{"formula": "alpha-Al2O3", "sg": "R-3c", "case": "interstitial Pt, in its lowest form at each charge", "xc": "r²SCAN", "remark": "not checked against measurements", "charge-state transition level (+2/+1) referenced to the VBM [eV]": 2.95, "pressure coefficient of the (+2/+1) charge transition level with respect to the valence band edge [meV/GPa]": 3, "pressure coefficient of the (+2/+1) transition level relative to the conduction band, as depth below the CBM [meV/GPa]": 47}
{"formula": "non-crystalline Si3N4 with 4.3 surface NH2 and 4.3 surface NH per square nanometer", "case": "Mo(CO)6 adsorbed on a full inhibitor layer of hexafluoroacetylacetone (enol) (bound by Hhfac + NH2* → C5HO2F6* + NH3; 1.7 per nm²), less one molecule per cell,, 1.16 nm² periodic slab, gas held at 10 Pa", "xc": "transition-state theory on optB88-vdW//r2SCAN+rVV10", "remark": "not checked against measurements; one patch of a glass that a learned potential made; the slab has a lower form; with estimated vibrations", "log10 of the equilibrium fractional coverage of the molecular (non-dissociated) precursor state at 250 °C, ignoring its reactions": -4.8}
{"formula": "H-covered (0001) surface of AlN", "case": "reaction GaH(g) + H* → GaH2* (insertion in a surface bond) at a surface Al atom, θ_H = 0.75 ML, cell area 1.00 nm²", "xc": "transition-state theory on HSE06-D3(BJ)//r2SCAN+rVV10", "remark": "not checked against measurements", "common logarithm of the rate constant in s⁻¹ for the adsorbed reactant to cross the barrier at 1100 °C": 8.4, "common logarithm of the rate constant in s⁻¹ for the adsorbed reactant to cross the barrier at 1350 °C": 9.2, "common logarithm of the rate constant in s⁻¹ for the adsorbed reactant to cross the barrier at 1600 °C": 9.7}
{"formula": "CO* → C* + O* on O-precovered Mo(110) (10.7 O/nm²)", "case": "supercell area of 1.12 nm²", "xc": "r2SCAN+rVV10//rev-vdW-DF2", "remark": "the same calculation in rev-vdW-DF2 missed its lab check on clean surfaces' barriers; the layer has a lower arrangement that the search missed; the layer rearranges into a higher form than its reference, and a lower one may exist; any barrier to entering the layer is left out", "transition-state energy relative to the gas-phase reactant [eV]": -0.69}
{"formula": "TiBr4* + AlH2* → AlH2Br* + TiBr3* on Al3Ti(110) (Al termination)", "xc": "optB88-vdW//rev-vdW-DF2", "remark": "this method puts whole depositions too far uphill; the program warned about an electronic state", "reaction energy with each species adsorbed separately [eV]": -0.07}
{"formula": "added Al atom in a-La2O3", "case": "total charge +3, E_F halfway between the band edges, sample mean over cells with the metal at each cell's lowest-energy site", "xc": "DD-PBE0 on r2SCAN geometries", "remark": "not checked against measurements; a learned potential made the glass; the glass settled further in some cells", "insertion energy relative to an isolated Al atom [eV]": -9.18}
{"formula": "electron-attachment-induced fragmentation of vapor-phase SiOClBr into SiOCl⁻ and neutral Br", "xc": "B2GP-PLYP-D3(BJ)//ωB97X-D3(BJ)", "remark": "not checked against measurements", "thermochemical threshold E_th(0 K) [eV]": 0.48}
{"formula": "wurtzite AlN doped with 4.17% B on the cation sites", "case": "(0001) film, equibiaxial strain +1%, one SQS realization, cell contents Al46B2N48", "xc": "GGA-PBEsol", "remark": "the same calculation in r2SCAN+rVV10 missed its lab check", "electromechanical coupling coefficient k_t² [%]": 9.4}